First-principles data

compound & space group & theory & remark & result \\
\hline
Mg1 Sn2 Y3 & #123 & GGA-PBEsol & without LO-TO splitting & highest Γ-point phonon frequency 232 1/cm \\
KNaZnCdBiSb & P3m1 & r²SCAN & - & lattice parameter a 4.729 Å; lattice parameter c 9.290 Å; D_calc 5.266 g/cm^3; average nearest-neighbor distance 2.978 Å \\